Within r²SCAN+rVV10, Li2ThTe3 [C2/m] is found to have a net moment of 0.0 μB per atom.